Calculated properties

r2SCAN + SOC gives Na$_6$CrCl$_8$ (space group I4/mmm) an orbital moments (spins along a, Cr) of -0.008 μB.

DFT-r2SCAN gives Ba$_2$InReO$_6$ (space group Fm-3m) a spin wave stiffness of 421 meV Å² and an exchange stiffness of 2.4 pJ/m.

r2SCAN+rVV10 predicts that cubic LiZn(100) deposited on tetragonal NbAs(001) (remark: the work of separation and contact potential missed their lab checks) has a work of separation of 1.33 J/m² and a contact potential of -1.10 eV.

DFT-r2SCAN gives a-Sc$_{0.9}$Ga$_{0.1}$O$_{1.5}$ deposited on GaN (remark: a learned potential made the glass) an insulator density of 3.797 g/cm³ and an insulator's optical permittivity of 4.108.

r2SCAN + SOC gives Cr$_8$Co (space group I4/mmm) an orbital moments (spins along c, Co) of 0.024 μB and an orbital moments (spins along a, Co) of 0.022 μB.

DFT-r2SCAN predicts that Os-189 Moessbauer spectrometry of Gd$_3$Os$_4$Ge$_{13}$ (space group Pm-3n) has a quadrupole coupling (Os) of 3.33 mm/s, a field gradient Vzz (Os) of 4.68 ×10²¹ V/m² and a field gradient's asymmetry (Os) of 0.01.

r2SCAN with HSE06 band edges predicts that the point defect La$_{Ba}$ in Ba$_2$SrWO$_6$ (space group C2/m) (growth conditions giving the lowest defect formation energy) (remark: further charges may be stable) has a formation energy with Fermi level at valence band top (charge +1) of -2.81 eV and a formation energy with Fermi level at valence band top (charge 0) of 0.89 eV.

r2SCAN + SOC predicts that La$_2$Fe$_5$B$_4$ (space group C2/m) has an orbital moments (spins along [0.69 0 1], La) of -0.007 μB and an orbital moments (spins along [2 0 −3], La) of -0.006 μB.

r2SCAN+rVV10 gives PtSe$_2$F (space group P-1) a rms displacement at 298 K (F, a) of 0.144 Å, a rms displacement at 298 K (F, b) of 0.165 Å and a rms displacement at 298 K (F, c) of 0.108 Å.

r2SCAN with HSE06 band edges gives the point defect Pt$_{Pd}$ in MgPd$_2$PtO$_6$ (space group Cmmm) (host decomposition products as atomic reservoirs) (remark: further charges may be stable) a formation energy with Fermi level at valence band top (charge 0) of 0.06 eV.

GW (G0W0@r2SCAN) predicts that layered perovskite NaLaTiO$_4$ has a theoretical band gap of 4.56 eV.

DFT-r2SCAN gives SrIr$_2$Sn$_2$ (space group I4/mmm) a field gradient Vzz (Ir) of -6.06 ×10²¹ V/m² and a field gradient's asymmetry (Ir) of 0.00.